compound  space group  case  theory  remark  result  lab value
4H-SiC  P6₃mc  interstitial iridium atom, M_tot = 1 μ_B at q = 0, M_tot = 0 μ_B at q = -1  r2SCAN  this method missed its lab check  transition level above valence band (0/-1) 1.61 eV; transition level below conduction band (0/-1) 1.00 eV  -
wurtzite ZnO  P63mc  vacancy of Zn, in its lowest form at each charge  HSEsol  not checked against measurements  transition level above valence band (0/-1) 0.67 eV; pressure coefficient of the transition level's height above the valence band (0/-1) -8 meV/GPa; pressure coefficient of the transition level's depth below the conduction band (0/-1) 23 meV/GPa  -
ceria (CeO2)  Fm-3m  interstitial C  DD-RSH-CAM  r2SCAN misplaces the host's 4f levels; a lower state may be missing; this method missed its lab check  transition level above valence band (+4/+3) 3.12 eV; transition level below conduction band (+4/+3) 2.02 eV  -
zinc-blende ZnTe  -  substitutional phosphorus on the zinc site  G0W0@r2SCAN + r2SCAN+rVV10 relaxation energies  spin-orbit coupling matters here, and is left out; not converged with the cell's size; not checked against measurements  transition level above valence band (+1/0) 1.30 eV; transition level above valence band (-2/-3) 2.20 eV  -
isolated Bi adatom on an unsupported GaSe monolayer  -  -  HSE06  the defect holds the carrier little better than the perfect sheet does; the same atoms are lower as another defect; such values missed their lab check  transition level above valence band (-1/-2) 3.42 eV; transition level below conduction band (-1/-2) -0.58 eV; transition level relative to the vacuum level (-1/-2) -2.89 eV  -
α-quartz SiO₂  P3₂21  substitutional selenium on the oxygen site, total magnetization (μB): 2 for q = +2, 1 for q = +1, metastable minimum for q = +2  r2SCAN  this method missed its lab check  transition level above valence band (+2/+1) 0.16 eV; transition level below conduction band (+2/+1) 6.45 eV  -
alpha-Al2O3  R-3c  Br on O's site  G0W0@r2SCAN + r2SCAN relaxation energies  the carriers may be the host's own; a charge may not be stable; the host's gap may be too narrow; not converged with the cell's size; not checked against measurements  transition level above valence band (+2/+1) 0.32 eV  -
orthorhombic HfO₂  Pca2₁  substitutional carbon on the oxygen site adjacent to a vacant oxygen site, most stable configuration of each charge state  r2SCAN  its two charges lie on unlike sites or axes; not checked against measurements  transition level above valence band (-2/-4) 4.78 eV; pressure coefficient of the transition level's height above the valence band (-2/-4) 18 meV/GPa; pressure coefficient of the transition level's depth below the conduction band (-2/-4) -7 meV/GPa  -
zeta-Nb₂O₅  -  substitutional titanium on the niobium site  DD-RSH-CAM  less sure for a partly filled d or f shell; this method missed its lab check  transition level above valence band (+3/+2) 1.40 eV; transition level below conduction band (+3/+2) 3.57 eV; transition level above valence band (+2/-1) 1.93 eV; transition level below conduction band (+2/-1) 3.04 eV  -
amorphous Ga₂O₃ containing an O_i defect  -  at a site where it rests at charge 0 as a peroxide ion, with O bonded to Ga at 2.14 Å, Ga at 2.16 Å, and O bonded to Ga at 1.84 Å  r2SCAN  a learned potential made the glass; not checked against measurements, and a related check on crystals missed; one site in one model  transition level above valence band (0/-2) 0.99 eV  -
2H-MoSe₂  P6₃/mmc  substitutional lanthanum on the molybdenum site  HSE06  the carriers may be the host's own; not converged with the cell's size; less sure for a partly filled d or f shell; not checked against measurements  transition level above valence band (0/-1) 0.40 eV; transition level below conduction band (0/-1) 1.01 eV  -
N_O in amorphous In-Ga-Zn-O (In:Ga:Zn = 2:2:1)  -  O site originally coordinated by two Ga at 1.86 and 1.92 Å and one In at 2.17 Å  HSE06  a learned potential made the glass; not checked against measurements, and a related check on crystals missed; one site in one model  transition level above valence band (+1/-1) 1.37 eV  -
O interstitial in 1:2:1 (In:Ga:Zn) amorphous In-Ga-Zn oxide  -  at a site where it rests at charge 0 as a peroxide ion, with O bonded to Zn at 2.00 Å, Zn at 2.03 Å, Zn at 2.14 Å, and O bonded to Ga at 2.03 Å  HSE06  a learned potential made the glass; not checked against measurements, and a related check on crystals missed; one site in one model  transition level above valence band (0/-2) 1.76 eV  -
diamond cubic Si  Fd-3m  Ga on Si's site next to a vacancy of Si, net spin 1 μB at charge 0 and 2 μB at charge -1  HSE06  the spin is unsure  transition level above valence band (0/-1) 0.65 eV; transition level below conduction band (0/-1) 0.49 eV  -
Ni substitutional at the Hf site of freestanding single-layer 1T-HfS₂  -  -  dielectric-dependent range-separated hybrid r2SCAN  such values missed their lab check  transition level above valence band (+1/0) 0.67 eV; transition level below conduction band (+1/0) 2.38 eV; transition level relative to the vacuum level (+1/0) -6.82 eV; transition level above valence band (0/-1) 1.06 eV; transition level below conduction band (0/-1) 2.00 eV; transition level relative to the vacuum level (0/-1) -6.44 eV  -
monoclinic YAl₃N₄  Cm  substitutional boron on the aluminum site, atomically ordered alloy, substitution at the 2a Wyckoff site, 4 neighbouring N atoms, average site–N distance 1.92 Å  DD-RSH-CAM  the carriers may be the host's own; a charge may not be stable  transition level above valence band (+4/+3) 0.61 eV; transition level below conduction band (+4/+3) 3.66 eV  -
zinc-blende InAs  F4̄3m  interstitial nitrogen atom  DD-RSH-CAM  a lower state may be missing; spin-orbit coupling matters here, and is left out; this method missed its lab check  transition level above valence band (+1/0) 0.36 eV; transition level below conduction band (+1/0) 0.17 eV  -
zinc-blende ZnSe  F-43m  Cu on Zn's site  DD-RSH-CAM  less sure for a partly filled d or f shell; this method missed its lab check  transition level above valence band (0/-1) 1.63 eV; transition level below conduction band (0/-1) 1.45 eV  ZnSe (F-43m): defect level above the valence band = 650 meV, or 0.65 eV (for Cu, acceptor), defect level below the conduction band = 1.98 eV (single crystal, for Cu, acceptor, Cu on Zn site, singly negative to neutral)
zinc-blende SiGe  F-43m  Mn on Si's site, an ordered alloy, net spin 2 μB at charge +1 and 3 μB at charge 0  HSE06  may be a broken-symmetry spin state  transition level above valence band (+1/0) 0.09 eV; transition level below conduction band (+1/0) 1.00 eV  -
beta-Si₃N₄  -  interstitial silver atom, M_tot = 0 μ_B at q = -1, M_tot = 1 μ_B at q = -2  HISS  one charge is never the lowest (negative U); this method missed its lab check  transition level above valence band (-1/-2) 6.09 eV; transition level below conduction band (-1/-2) 0.53 eV  -
Mo substitutional at the Zr site of freestanding single-layer 1T-ZrS₂  -  -  HSE06  such values missed their lab check  transition level above valence band (+1/0) 0.51 eV; transition level below conduction band (+1/0) 1.55 eV; transition level relative to the vacuum level (+1/0) -6.60 eV; transition level above valence band (0/-1) 1.05 eV; transition level below conduction band (0/-1) 1.01 eV; transition level relative to the vacuum level (0/-1) -6.06 eV  -
amorphous InGaZnO₄ containing an O_i defect  -  at a site where it rests at charge 0 as a peroxide ion, with O bonded to In at 2.24 Å, In at 2.25 Å, In at 2.30 Å, and O bonded to Ga at 2.09 Å, Ga at 2.32 Å  HSE06  a learned potential made the glass; not checked against measurements, and a related check on crystals missed; one site in one model  transition level above valence band (0/-2) 1.30 eV  -
3R-MoS2  R3m  La on Mo's site  G0W0@r2SCAN + r2SCAN+rVV10 relaxation energies  the carriers may be the host's own; less sure for a partly filled d or f shell; not converged with the cell's size; not checked against measurements  transition level above valence band (-1/-2) 0.73 eV  -
rock-salt MgO  -  substitutional sulfur on the oxygen site, most stable configuration of each charge state  HSE06  not checked against measurements  transition level above valence band (+1/0) 0.61 eV; pressure coefficient of the transition level's height above the valence band (+1/0) 4 meV/GPa; pressure coefficient of the transition level's depth below the conduction band (+1/0) 60 meV/GPa  -